Ga5PAs2Sb2 in Imm2 (lattice parameters set to In5PAs2Sb2 values) was studied in r2SCAN, where its theoretical band gap equals 0.00 eV.

Within HSE06, MnTi3 in Immm (at 6 gigapascals) is found to have a theoretical band gap of 0.00 eV.

In2Ga3AlP6 in Pmm2 was studied in HSE06, where its theoretical band gap equals 2.06 eV.

LiHfIrSi in F-43m was studied in MS2, where its theoretical band gap equals 1.72 eV.

VTiZr2As2 in Immm was studied in HSE06, where its theoretical band gap equals 0.00 eV.

AlIn2NAs2 in P3m1 (lattice parameters set to In2AlNSb2 values) was studied in BLYP, where its theoretical band gap equals 0.00 eV.

Cd2GeSe4 in I-42m (+2.4% biaxial strain in the (001) plane) was studied in mTASK, where its theoretical band gap equals 2.81 eV.

Within RS-DDH, In2Rb2As2O in C2/m is found to have a theoretical band gap of 1.66 eV.

Within PBE0, PdZrGe in F-43m (lattice parameters set to TiPdGe values) is found to have a theoretical band gap of 1.66 eV.

Within HSE06, Hf2SiO in P6_3/mmc ((0001) in-plane biaxial strain of +0.5%) is found to have a theoretical band gap of 0.00 eV.

Within mBEEF, PtBa2H4 in I4/mmm is found to have a theoretical band gap of 2.01 eV.

Cd7S2Te5 in R3m was studied in PBE0+SOC, where its theoretical band gap equals 1.28 eV.

Within r2SCAN-L, RuNb2TiN4 in P-3m1 is found to have a theoretical band gap of 0.00 eV.

stannite Cu2MnSnS4 in I-42m (+1.5% biaxial strain in the (110) plane) was studied in PBEsol+DMFT, where its theoretical band gap equals 0.56 eV. Experimentally, unstrained Cu2MnSnS4 (stannite, I-42m) has a band gap of 1.59 eV (direct).

Within HISS, HfCdCu2S2Se2 in Fmm2 is found to have a theoretical band gap of 2.63 eV.

Within PBEsol, Zn3HgCd2S6 in P3m1 ((10-10) in-plane biaxial strain of +1%) is found to have a theoretical band gap of 0.73 eV.

Within HISS, ZnGa2SiAs2P2 in Fmm2 is found to have a theoretical band gap of 2.18 eV.

Within PBEsol, Zn5Cd2BeTe8 in R3m is found to have a theoretical band gap of 0.97 eV.

Al2Ga3P2Sb3 in R3m was studied in HSE06 (remark: doubtful), where its theoretical band gap equals 0.24 eV.

Within r2SCAN, Co2RuFeZr2Sc2 in I4mm ((001) in-plane biaxial strain of +1.2%) is found to have a theoretical band gap of 0.00 eV.

AlB2-type titanium diboride in P6/mmm (-0.75% uniaxial deformation along [11-20]) was studied in PBEsol+DMFT, where its theoretical band gap equals 0.00 eV. Measurements on unstrained TiB2 (P6/mmm) find a band gap of 0 eV (a metal, no gap).

Within PBEsol, BeO in F-43m is found to have a theoretical band gap of 6.67 eV. As measured, BeO (P63mc) has a band gap of 10.5 eV (300 K, average over anisotropy).

PbMgSnTe3 in Imm2 was studied in MVS, where its theoretical band gap equals 0.36 eV.

Within HSE06, AlCdAsS in R3m is found to have a theoretical band gap of 2.16 eV.

Within HSE06, Mg2SeTe in P3m1 (at 1.5 GPa) is found to have a theoretical band gap of 2.72 eV.

Zn2CdMgSe2S2 in C2 was studied in WC, where its theoretical band gap equals 1.49 eV.

Within HSE06, ZnBaOTe in Cmcm is found to have a theoretical band gap of 2.52 eV.

Within r2SCAN+SOC, Rh2CuV in Fm-3m is found to have a theoretical band gap of 0.00 eV.

Within LDA, HfFe5 in F-43m (+3.6% uniaxial strain along [110]) is found to have a theoretical band gap of 0.00 eV.

Within HSE06, Li4HCl2Br in P2/m is found to have a theoretical band gap of 5.03 eV.

Within DD-r2SCANH, A-type lanthanum oxide (+2.4% equibiaxial strain in (10-10), other strain components zero) is found to have a theoretical band gap of 5.91 eV. In the lab, unstrained La2O3 (P-3m1) shows a band gap of 6.0 eV (approximate).

GaHgSeI in P3m1 was studied in HSE06+D3, where its theoretical band gap equals 1.51 eV.